## Tl2CuSbS4 [I-42m]
r2SCAN results
density of states within about 0.2 eV of the Fermi energy: 0.137 states/eV per atom

## In$_4$HgSeTe$_2$ [P2/m], at a pressure of 4 GPa
LDA results
density of states within about 0.2 eV of the Fermi energy: 0.385 states/eV per atom

## B19 WIr, -1.5% equibiaxial strain in (100)
SCAN results
density of states within about 0.2 eV of the Fermi energy: 0.544 states/eV per atom
average Fermi velocity: 6.361 10⁵ m/s
energy difference ΔE with respect to the unstrained lattice: 16.74 meV/atom
average of the two in-plane principal stresses (tension taken as positive): -12.66 GPa

## Sr$_2$Au [Fm$\bar{3}$m]
r2SCAN results
density of states within about 0.2 eV of the Fermi energy: 1.063 states/eV per atom
average Fermi velocity: 3.634 10⁵ m/s
Hill shear modulus: 5.11 GPa
Hill-averaged Young's modulus: 14.42 GPa
elastic stiffness c11: 54.21 GPa
elastic stiffness c12: 12.93 GPa

## PtCuS$_2$ [Pmna]
WC results
density of states within about 0.2 eV of the Fermi energy: 0.312 states/eV per atom

## Fe$_2$PtPd [P4/mmm], +2.4% equibiaxial strain in (001)
LDA results
density of states within about 0.2 eV of the Fermi energy: 0.754 states/eV per atom
average Fermi velocity: 3.971 10⁵ m/s
spin polarization P close to the Fermi level: -40.00 %
maximum spin magnetic moment on a single atom: 2.755 μ_B
energy difference ΔE with respect to the unstrained lattice: 12.70 meV/atom
average of the two in-plane principal stresses (tension taken as positive): 6.523 GPa

## ScMnAsO [P4/nmm], +1% biaxial strain in the (001) plane
HSE06 results
density of states within about 0.2 eV of the Fermi energy: 0.145 states/eV per atom
spin polarization P close to the Fermi level: 16.56 %
maximum spin magnetic moment on a single atom: 4.399 μ_B
energy difference ΔE with respect to the unstrained lattice: 1.727 meV/atom
average of the two in-plane principal stresses (tension taken as positive): 1.712 GPa

## Ni$_4$Zn$_3$Al [I4/mmm], at the lattice parameters of Pt$_4$Zn$_3$Al
r2SCAN results
density of states within about 0.2 eV of the Fermi energy: 0.424 states/eV per atom

## GeZr$_3$C$_3$Sn [Amm2]
HSE06 results
density of states within about 0.2 eV of the Fermi energy: 0.292 states/eV per atom

## Hf$_2$WAl$_3$ [R$\bar{3}$m], under uniaxial strain of -1.5% in the [0001] direction
HSE06 results
density of states within about 0.2 eV of the Fermi energy: 0.427 states/eV per atom
energy difference ΔE with respect to the unstrained lattice: 3.044 meV/atom
uniaxial stress (+ tensile, − compressive): -3.774 GPa

## FeCd$_2$Ag [P4/mmm], +1% equibiaxial strain in (001)
r2SCAN results
density of states within about 0.2 eV of the Fermi energy: 0.490 states/eV per atom
average Fermi velocity: 6.046 10⁵ m/s
spin polarization P close to the Fermi level: -42.52 %
maximum spin magnetic moment on a single atom: 3.040 μ_B
energy difference ΔE with respect to the unstrained lattice: 0.792 meV/atom
average of the two in-plane principal stresses (tension taken as positive): 0.414 GPa

## Ti3CuZn2 [P4/mmm]
r2SCAN results
density of states within about 0.2 eV of the Fermi energy: 0.644 states/eV per atom
spin polarization P close to the Fermi level: 5.93 %
maximum spin magnetic moment on a single atom: 0.801 μ_B